Q: What does GGA-PBEsol give for the Ru_4 cluster on α-cristobalite SiO2(101) (2.4 OSiMe3/nm², 2.4 OH/nm²) (unreacted with the surface) (remark: the same calculation in r2SCAN+rVV10 missed its lab check; may include a change of the surface itself; an atom lies within the surface; the flat form isn't level)?
A: The ΔE(upright or heaped − flat-lying) is 0.05 eV.